freestanding 1T-HfS2 monolayer with one Li adatom by r2SCAN+rVV10 (remark: a shallow level, mostly set by the cell's size; depends on the cell's size; such values missed their lab check) -> charge-state transition level (+1/0) referenced to the VBM 1.40 eV, charge-state transition level (+1/0) under the CBM 0.23 eV, ε(+1/0) vs. vacuum -5.31 eV
zircon-type HfSiO4, complex formed by hafnium-site titanium and the oxygen vacancy (Ti_Hf–V_O), charge state 0 by r2SCAN (remark: such values missed their lab check) -> initial-state O 1s core-level shift ΔEB with respect to the perfect crystal for the atom at 3.4 Å from the defect centre 0.05 eV, O 1s binding-energy shift from the defect-free crystal in the initial-state approximation (average of 2 atoms 3.8 Å from the defect center) 0.15 eV, initial-state O 1s core-level shift ΔEB with respect to the perfect crystal for the atom at 4.8 Å from the defect centre 0.15 eV
Si3N4 on the polar faces of GaN, Ga atom (bonded to 4 N at 1.94 to 1.97 Å; 3.6 Å from the defect's centre; 4.0 Å into the GaN from the interface at the N face (000-1) of GaN) at interstitial H (charge +1; 5.2 Å into the GaN from the interface at the N face (000-1) of GaN) in a stack by r2SCAN ΔSCF on HSE06 geometries (remark: atoms' shifts narrowly missed their lab check; one small model of the interface) -> Ga 2p binding energy shift referenced to the average in the interior of defect-free GaN 0.50 eV
amorphous-phase La2Si2O7, reaction Si-O + H2 → Si-H + H-O of one molecule with one Si-O bond, at one 1.59 Å bond picked for a low transition state, with the attacked Si bonded to 4 O, and the leaving O to 1 Si and 2 La at angles of 94° and 114° to the bond, with the molecule beside it, before it reacts by r2SCAN+rVV10 (remark: a learned potential made the glass) -> Bader effective charge of the Si being attacked 3.21 e, net Bader charge on the departing O -1.55 e, QTAIM charge of the molecule's attacking H atom -0.04 e, transferred-H Bader charge 0.03 e
α-cristobalite SiO2(101) with 4.9 single silanols per nm², band of the C-H stretch of CH2 bonded to C and N (the lower in wavenumber of 2 such; 3 modes per cell) at the reacting site after the step O-H* + Hf(NEt2)4 → O-Hf(NEt2)3* + HNEt2, 1.6 nm² cell by PBEsol (remark: not checked against measurements; the product may have lower forms; rough, from few k-points) -> integrated IR absorption intensity per cell, summed over both in-plane polarisations 120 km/mol
W/o-Hf0.5Zr0.5O2/W stack in short circuit ((001)-oriented Pca2_1 film, (110)-oriented metal), 8 cation planes thick, ordered alloy, bcc W strained to fit the film, abrupt single-domain model, polarization counted from cubic fluorite, with Ru in place of the metal of the electrode's first plane at its top interface, polarized away from the top interface, at the interface that the polarization points away from by r2SCAN+rVV10 (remark: not checked against measurements) -> vertical distance between the outermost film cations and the electrode's surface plane 2.84 Å, buckling of the interfacial electrode plane 0.35 Å, Bader charge per unit area of the electrode half nearer the interface 1.72 e/nm², average net charge on the film's outermost oxygen atoms from Bader analysis -1.17 e, max. height of film O above the film's terminating cation layer 1.30 Å
amorphous In-Zn oxide (In:Zn = 1:5), O atom (bonded to 1 In and 3 Zn; 2.85 Å from the defect) at an O vacancy holding two H (charge 0; as two H on metals; the missing O was bonded to 4 Zn; nearest metals Zn at 1.7 Å, Zn at 2.0 Å, Zn at 2.1 Å, Zn at 2.6 Å and In at 3.1 Å) by r2SCAN (remark: such values missed their lab check; a learned potential made the glass) -> oxygen-17 quadrupolar coupling C_Q 1.95 MHz, ηQ 0.33
bare Ir(111), ordered monolayer of the carboxylic acid C13H26O2 (R-COOH → RCOO* + ½ H2, R = dodecyl), 3.93 molecules per nm², 1 per cell by BEEF-vdW on rev-vdW-DF2 geometries (remark: not checked against measurements) -> φ (uncoated substrate) 5.71 eV
reaction Al(N(CH3)2)(Cp)* → Al(Cp)* + N(CH3)2* on Al/Cu-terminated θ-CuAl2(101) by optB88-vdW//rev-vdW-DF2 (remark: the same calculation in rev-vdW-DF2 missed its lab check) -> activation energy (Ea) relative to the adsorbed reactant state 0.44 eV
Ga2O3 with an amorphous structure, Ga atom (neighbours O at 1.84, 1.84 and 1.86 Å; H at 1.56 Å; nearest metal Ga at 3.04 Å; 1.56 Å from the defect) at an O vacancy holding one H (charge 0; as H on metal; the missing O was bonded to 4 Ga; nearest metals Ga at 1.7 Å, Ga at 2.2 Å, Ga at 2.2 Å, Ga at 2.3 Å and Ga at 3.4 Å) by HSE06 on r2SCAN geometries (remark: not checked against measurements; a learned potential made the glass; this method's Ga and In couplings were 30 to 70% too small in two measured radicals; the isotropic part lacks core polarization; this form is never the stable one in HSE06) -> isotropic ⁶⁹Ga hyperfine interaction A_iso 164 MHz, principal hyperfine parameter Aii(⁶⁹Ga), smallest by absolute value 155 MHz, principal value of A(⁶⁹Ga) with the second-largest magnitude 156 MHz, largest-magnitude principal component of the gallium-69 hyperfine interaction 179 MHz
bare NiO(100), reaction NiCl2* + NH3(g) → NiCl2(NH3)* at a top Ni atom (originally bonded to 5 O), 1.38 nm² cell by rev-vdW-DF2//r2SCAN+rVV10 (remark: not checked against measurements) -> reaction energy of ligand uptake -0.94 eV
amorphous InGaZnO_x (In/Ga/Zn molar ratio 5/1/6), In atom (bonded to 5 O; 3.27 Å from the defect) at interstitial H (charge -1; as H on metal; nearest metals Zn at 1.6 Å, In at 2.0 Å, In at 3.3 Å, In at 3.3 Å and Zn at 3.4 Å) by LAK on r2SCAN geometries (remark: such values missed their lab check, which had only other elements; a learned potential made the glass; usually not the lowest form at this charge) -> ¹¹⁵In nuclear quadrupole coupling constant (C_Q) -202 MHz
the reaction Rh(acac)(cod)* → Rh(cyclo[CH2CH2CHCHCH2CHCHCH])(acac)* + H* on Rh(211) precovered with 7.9 O per nm², 1.78 nm² cell, acac: acetylacetonate, cod: 1,5-cyclooctadiene by RPBE//rev-vdW-DF2 (remark: the surface itself rearranges; the barrier may be too high, as the path starts above the reactants' lowest state; the reactant is unbound in this method, so this means little) -> activation energy (Ea) relative to the adsorbed reactant state 1.41 eV
RhF3* dissociation to RhF2* and F* on the Al/Rh-terminated RhAl(110) surface at a preadsorbed Cl coverage of 3.0 nm⁻², in-plane cell area 1.01 nm² by harmonic transition-state theory on RPBE//rev-vdW-DF2 (remark: the saddle has no imaginary mode on a rigid slab; the saddle is mainly another motion than the bond's breaking; further bonds break past the saddle) -> log10(kf/s⁻¹) at 200 °C 11.5, log10(kf/s⁻¹) at 300 °C 12.0, log10(kf/s⁻¹) at 400 °C 12.3, 300 °C reverse rate constant per site at unit coverages, log10(k/s⁻¹) 7.1
β-Si3N4(0001) with F and NH coverages of 6.0 and 6.0 nm⁻², etch step (*N)2SiF2 + HF(g) + NH3(g) → (*N)SiF3 + *NH + NH3(g) (HF breaking the Si-N back bond, with NH3 as the proton's relay; once the site has reacted with 1 HF; the site also has a dative bond to *NH2), simulation cell of 1.50 nm² by r2SCAN+rVV10 -> Si-F distance at the transition state (a bond that the reaction forms) 2.75 Å, transition-state N-H distance, shorter of the two bonds made 1.25 Å, transition-state N-H distance, longer of the two bonds made 1.60 Å, scissile F–H bond length in the transition structure 1.14 Å, scissile N–H bond length in the transition structure 1.02 Å, scissile Si–N bond length in the transition structure 1.96 Å
Zr-doped GaN (P63mc, 6.25% of Ga sites substituted, 2.7×10²¹ cm⁻³), periodic neutral impurities, r2SCAN lattice of the undoped host, spin-orbit coupling neglected by LAK on r2SCAN geometries (remark: not checked against measurements; dopant states pin the Fermi level, so the carrier count is an estimate) -> EF − EC 1.457 eV
polar orthorhombic (Pca21) HfO2 with Li on 6.25% of the cation sites and compensating vacancies on 4.69% of the O sites, unstressed, one Hf30Li2O61 special quasi-random structure, single-domain, long axis labelled 1, positive 3 along the polarization relative to the fluorite parent phase by HSE06 (remark: not checked against measurements) -> e33 -0.46 C/m², e31 -0.07 C/m², e32 -1.11 C/m², e15 0.15 C/m², e24 0.68 C/m²
In3AlAs4 in P-43m, indium-site platinum (Pt_In), atomically ordered alloy, growth limit most favourable to defect formation, platinum and indium chemical potentials of -1.24 and -0.45 eV, respectively, measured from the elements by r2SCAN+rVV10 with HSE06 band edges (remark: not checked against measurements) -> defect formation energy ΔHD,q (q = +2, EF = EV) 2.37 eV, defect formation energy ΔHD,q (q = +1, EF = EV) 2.39 eV, defect formation energy ΔHD,q (q = 0, EF = EV) 2.67 eV, defect formation energy ΔHD,q (q = -1, EF = EV) 3.37 eV, defect formation energy ΔHD,q (q = -2, EF = EV) 4.71 eV, formation energy ΔEf with the Fermi level at the center of the bandgap 2.67 eV
monoclinic HfO2 in P2_1/c, complex formed by oxygen-site nitrogen and hafnium-site niobium (N_O–Nb_Hf), charge +1, spin 1/2, on the O site with 3 Hf at a mean 2.08 Å, about C1 symmetry, nucleus: O with 3 Hf at 2.02 to 2.16 Å, 2.8 Å from the atom with the most spin by PBEsol on HSE06 geometries (remark: this charge is never the stable one) -> isotropic ¹⁷O hyperfine constant A_iso -7.74 MHz, axial component of the ¹⁷O hyperfine tensor, (A∥ − A_iso)/2 -6.41 MHz, ¹⁷O quadrupolar coupling constant CQ 0.80 MHz, spin density integrated over the atom's Voronoi cell 0.040 electrons
reaction Si2Cl6* → 2 SiCl3* on Si-terminated NbSi2(10-12) precovered with 3.3 N(CH3)2 per nm², in-plane cell area 1.53 nm² by r2SCAN+rVV10//rev-vdW-DF2 (remark: the same calculation in rev-vdW-DF2 missed its lab check on clean surfaces' barriers; the surface itself rearranges; the layer rearranges into a higher form than its reference, and a lower one may exist; the search may have missed a lower arrangement of the layer; a lower path, on which other bonds change too, may exist; only an estimate, as no saddle converged) -> transition-state energy referenced to the vapor-phase reactant 1.29 eV
gas-phase reaction Ta(CH3)3Cl2 + HBr → Ta(CH3)3BrCl + HCl by ωB97X-D3(BJ) -> ΔS_rxn at 298 K and 1 bar 5.1 J/(mol K), ΔZPE_rxn 0.7 kJ mol⁻¹
zinc-blende GaAs in F-43m, complex formed by arsenic-site oxygen and the gallium vacancy (O_As–V_Ga), net spin moment: 1 μB for charge -1, 0 μB for charge -2 by HISS (remark: from an extrapolated curve; such barriers missed their lab check, and real ones can be far lower) -> classical barrier for electron capture at charge state -1 (configuration-coordinate diagram) 0.29 eV
aluminum on the zirconium site near the interface of a-ZrO2 on a-Al2O3, z = 2.7 Å into a-ZrO2 (z = 0 at interface 1), bonding neighbors: 8 O by HSE06 (remark: one site in one model; a metastable level; not converged with the cell's size; this method missed its lab check; includes rebonding) -> vertical charge transition level above the VBM of amorphous ZrO2 (charge 0 → -1) 3.15 eV, reorganization energy in the final charge state, q = 0 → -1 1.97 eV, vertical charge transition level above the VBM of amorphous ZrO2 (charge -1 → 0) -0.03 eV, reorganization energy in the final charge state, q = -1 → 0 1.21 eV, 1D configuration coordinate offset ΔQ, charge states 0/-1 4.1 amu^½ Å
reaction Ru(cyclo[C(CHCH3)CHCHCHCH])(dmpd)* → Ru(dmpd)* + cyclo[C(CHCH3)CHCHCHCH]* on Ru(0001), dmpd: 2,4-dimethylpentadienyl by harmonic transition-state theory on rev-vdW-DF2 (remark: this method missed its lab check on barriers) -> 300 °C reverse rate constant per site at unit coverages, log10(k/s⁻¹) 3.8
Zr(CH3)Cl3 adsorbed on Al-terminated D023-ZrAl3(110) by rev-vdW-DF2 -> closest Zr(ads)–Al(surf) contact 2.93 Å, shortest Zr-Zr bond length at the adsorbate/surface interface 2.98 Å, closest C(ads)–Al(surf) contact 2.19 Å, closest Cl(ads)–Al(surf) contact 2.39 Å, r(Zr–C) within the adsorbate 2.44 Å, longest C-H bond length in the adsorbate 1.12 Å
wurtzite-type GaN with beryllium substituted on 25% and tin on 25% of the cation sites, zero stress, single Ga24Be12Sn12N48 SQS, lowest-energy unconstrained switching path found, 48 f.u. reversed by r2SCAN (remark: not checked against measurements) -> polarization switching barrier 84.9 meV per formula unit
polar orthorhombic (Pca21) ZrO2 with Sc on 12.5% of the cation sites and Mo on 6.25% of the cation sites, stress-free, one quasi-random Zr26Sc4Mo2O64 cell by PBEsol -> orientationally averaged static dielectric constant, clamped cell 28.0, static dielectric constant along the long a axis at fixed strain 22.8, static relative permittivity εr along the b axis at constant strain 30.6, εcc(0) at fixed strain, c being the polar axis 30.6
Ta4N5 in I4/m, interstitial lithium (Li_i) by optB86b-vdW on r2SCAN geometries (remark: not checked against measurements) -> solution energy of Li relative to bulk Li -1.27 eV
reaction TaCp2(NH)* + H* → TaCp(NH)* + CpH* on N-terminated ε-TaN(10-11) by r2SCAN+rVV10//rev-vdW-DF2 (remark: this method puts whole depositions too far uphill) -> surface reaction energy ΔE, each adsorbate in its own cell 0.01 eV
MFM capacitor at V = 0 (film: Pca21 Hf0.5Zr0.5O2 (001), both electrodes: RuO2 (100) with O termination), 8 cation planes thick, ordered alloy, rutile RuO2 strained to fit the film, abrupt single-domain model, polarization counted from cubic fluorite, with 1 O removed for each outermost cation at its top interface by r2SCAN+rVV10 (remark: not checked against measurements; an electrode reconstructed; sensitive to spin) -> interface-averaged electron Schottky barrier in the up-polarized state minus that in the down-polarized state 0.93 eV
sapphire (Al2O3), interstitial ruthenium (Ru_i), charge +3, spin 1/2, about C1 symmetry, nucleus: Al with 6 O at 1.85 to 1.99 Å, 3.37 Å from the atom with the most spin, the higher in isotropic coupling's size of 2 such by r2SCAN on HSE06 geometries (remark: the sign means little, as η is near 1) -> e²qQ/h of ²⁷Al 1.29 MHz
in-diffusion of O at Ni-terminated δ-Ni2Si(100), axes b < a < c, 1.9 O atoms/nm², from its most stable site on the surface to that up to 2.15 Å deep by rev-vdW-DF2 + harmonic transition-state theory (remark: not checked against measurements) -> log₁₀[k(200 °C)/s⁻¹] -13.2, log₁₀[k(300 °C)/s⁻¹] -8.6, log₁₀[k(400 °C)/s⁻¹] -5.4